Computed values

crystal  system  theory  remark  vacuum-referenced Hf 4f7/2 core-level binding energy calibrated against one experimental peak [eV]
F-terminated m-HfO2(-111) (18.3 F nm⁻²)  surface Hf atom (bonded to 3 O and 4 F; 2.2 Å below the surface's top heavy atom; one of 3 alike)  HSE06 ΔSCF on r2SCAN+rVV10 geometries  its lab check passed, but had no case like this; the surface is metastable, as it has a lower form; its calibration, in a metal, may not carry over; less sure for a transition metal in a compound  24.86